{"compound": "Hg₂Zn₃S₄Se", "space_group": "I4̄m2, No. 119", "method": "HISS+SOC", "theoretical direct band gap [eV]": 2.017, "harmonic mean of the directional hole effective masses [m_0]": 0.348}